| Formula | Symmetry | Functional | Remark | E$_{form}$ [eV/atom] |
|---|---|---|---|---|
| NbMoTe$_{4}$ | Cm, #8 | SevenNet-l3i5 (machine-learned potential) | doubtful: it includes the strain energy of another functional's geometry | -0.34 |